Y(Si) in zinc-blende SiC (charge -1, no free-carrier scattering) was studied in PBEsol (partly with r²SCAN force constants) + T-matrix and Boltzmann transport (remark: the same calculation in r2SCAN missed its lab check on dopants that give free carriers; the defect's scattering is probably a little low; may not be converged in the phonon mesh; from a small supercell, whose images affect the defect strongly), where its threshold defect concentration (lowering the lattice thermal conductivity at 300 K by 10%) equals 1.5e+18 cm⁻³ and its threshold defect concentration (lowering the lattice thermal conductivity at 300 K by 50%) equals 4.7e+19 cm⁻³.